formula  case  functional  cell length a [angstrom]  unit-cell parameter c [angstrom]  ρ_calc [g/cm^3]  mean nearest-neighbor separation [angstrom]  minimum first-shell coordination distance d_min of O [angstrom]  longest O bond length in the first coordination shell [angstrom]  measured
α-cristobalite SiO2  P = 4 GPa  DFT (PBEsol)  4.752  6.447  2.741  1.620  1.620  1.624  SiO2 (cristobalite, tetragonal, P41212) at ambient pressure: density = 2.3 g/cm³; SiO2 (α cristobalite, P41212) at ambient pressure: a = 4.97, c = 6.92 Å